Calculated properties

* Ca₂Ni₃ (P3̄m1, no. 164): r2SCAN meta-GGA heat of formation -0.10 eV/atom